Computed values

Calculations on neutral V_Ga (10-fold site) in LaFe2Ga9 (P6/mmm, no. 191) (24-atom cell, μ_i = μ_i(pure element)) with PBEsol yield a defect formation energy of 1.60 eV.